DFT results

rev-vdW-DF2 predicts that silicon adatom on the (100) surface of rhodium has a shortest adsorbate-to-substrate Si–Rh bond distance of 2.34 angstrom.